Computed values

Within HSE06, Mg3Pd2Ag3 (P-62m) (remark: doubtful: it includes the strain energy of another functional's geometry) is found to have an enthalpy of formation of -0.44 eV/atom.

Within PBEsol, manganese at the tantalum position (Mn(Ta)) in B-ditantalum pentoxide (on 1 of 8 sublattice sites) is found to have a cell spin magnetic moment of 2 μ_B and a highest spin moment of any atom of 1.537 μ_B.

RhPtCu4 (P4/mmm) was studied in PET-OMat-S (machine-learned potential) (remark: without LO-TO splitting), where its ω_max(Γ) equals 245 cm^-1.

Within OFR2, La3AuAl3Si2 (P31m) is found to have a density of states N(E) averaged over approximately EF ± 0.4 eV of 0.468 states/eV per atom.

Within HSE06, chlorine at the selenium position (Cl(Se)) in Mg2Zn2SeTe3 (Pm) (on 1 of 4 sublattice sites) is found to have a computed largest energy gap near the Fermi level of 1.793 eV and a computed energy gap between occupied and unoccupied states of 0.000 eV.

Lithium at the hafnium position (Li(Hf)) in rock-salt hafnium(III) nitride (Fm-3m) (doped with 6.25% lithium) was studied in PBEsol, where its density of states N(E) averaged over approximately EF ± 0.4 eV equals 0.281 states/eV per atom.

The (001) face of baryte (barium sulphate) (7.1-Å-thick slab) was studied in HSE06, where its computed minimum direct band gap equals 6.770 eV.

A neutral ruthenium vacancy defect (Vac(Ru)) (7-fold site) in La8Ru3Pt2 (P-1) (26 atoms/cell) was studied in PBEsol, where its density of states N(E) averaged over approximately EF ± 0.4 eV equals 0.818 states/eV per atom.

The (11-20) surface of KCrOsO6 (P312) (5.1 Å film) was studied in PBEsol (remark: not the ground state), where its electron affinity χ equals 4.68 eV.

Within optB88-vdW, HfSi2O6 (C2/c) (remark: doubtful: it includes the strain energy of another functional's geometry) is found to have an enthalpy of formation of -3.27 eV/atom.

Ti2Ir (I4/mmm) was studied in PET-OMat-S (machine-learned potential), where its bulk modulus B0 equals 173 GPa.

Lead at the magnesium position (Pb(Mg)) in CaMg2Pd9 (P4/mmm) (on 1 of 4 sublattice sites) was studied in PBEsol, where its substitutional energy equals 0.72 eV.